Simulation summary

According to HSEsol, Li2AuSb (C2/c) has a formation energy of -0.55 eV atom⁻¹.
At the PBE0 level, Pb₂CdF₆ (Immm, no. 71) shows a formation energy of -2.38 eV atom⁻¹.
According to r²SCAN, CrTaO₂(OH)₄ (P1, no. 1) has a formation energy of -1.89 eV atom⁻¹.
At the r²SCAN level, K3VO4 (Pmn21) shows a formation energy of -2.36 eV atom⁻¹.
According to PBE, YCoBN (P4/nmm, no. 129) has a formation energy of -1.09 eV atom⁻¹.
According to r²SCAN+rVV10, Cr₃TeIBr₆ (P3m1, no. 156) has a formation energy of -0.92 eV atom⁻¹.
According to r²SCAN, Mn₂TlAsTe (I4mm, no. 107) has a formation energy of -0.45 eV atom⁻¹.
According to r²SCAN+rVV10, CsCl₂F (P4/mmm, no. 123) has a formation energy of -1.62 eV atom⁻¹.
According to r²SCAN+rVV10, TiTeI (P6₃mc, no. 186) has a formation energy of -0.82 eV atom⁻¹.
At the r²SCAN+rVV10 level, lanthanum orthotellurate (P2₁/c, no. 14) (spin polarisation off) shows a formation energy of -2.75 eV atom⁻¹.
According to PBEsol, Na₃MoRh₂As₃ (P2₁/m, no. 11) has a formation energy of -0.43 eV atom⁻¹.
According to r²SCAN, NaF (Cmmm) has a formation energy of -2.89 eV atom⁻¹. Measurements on NaF (Fm-3m) find a formation enthalpy of -136 kcal/mol (from solid metal and gaseous halogen).